Calculated properties

When ZrPd3Te2Se6 [P1] is calculated with DFT-r2SCAN, the atomic volume is 24 A^3/atom.